Calculated properties

r²SCAN+SOC run on LuTi2Al3Ga [Fmm2, #42] finished: formation energy = -0.50 eV/atom
r²SCAN+SOC run on Rb2SrIn [P4/mmm, #123], at the lattice parameters of Ba2SrIn (remark: doubtful) finished: density of states within about 0.2 eV of the Fermi level = 1.054 states/eV per atom, mean Fermi velocity = 2.484 10⁵ m/s